First-principles data

the KIr₂B₂(001) surface [#139] was studied in r2SCAN, where its E_vac − E_F equals 1.22 eV.
Within PBE, the VMo(102) surface [#129] is found to have an E_vac − E_F of 4.58 eV.